Compound  Symmetry  Case  Method  Remark  Result
Mn2GeAl  #123  -  DFT (PBEsol)  without LO-TO splitting  top zone-centre optical mode 313 cm⁻¹
C6H10O3  #145  at 2 GPa  evGW@r²SCAN  -  theoretical min. direct gap 8.886 eV